Simulation summary

[r2SCAN] IrNi8 (space group I4/mmm): mean vibrational wavenumber of the Ni sublattice = 207 cm⁻¹, mean vibrational wavenumber of the Ir sublattice = 137 cm⁻¹
[r2SCAN+rVV10] rocksalt CsH: mean vibrational wavenumber of the Cs sublattice = 45 cm⁻¹, mean vibrational wavenumber of the H sublattice = 546 cm⁻¹
[r2SCAN+rVV10] SrBaAs2 (space group P-62m): mean vibrational wavenumber of the Ba sublattice = 90 cm⁻¹, mean vibrational wavenumber of the Sr sublattice = 113 cm⁻¹, mean vibrational wavenumber of the As sublattice = 129 cm⁻¹
[r2SCAN] Cu2ZnSnS4 (space group I-42m): mean vibrational wavenumber of the Cu sublattice = 114 cm⁻¹, mean vibrational wavenumber of the Zn sublattice = 143 cm⁻¹, mean vibrational wavenumber of the Sn sublattice = 141 cm⁻¹, mean vibrational wavenumber of the S sublattice = 267 cm⁻¹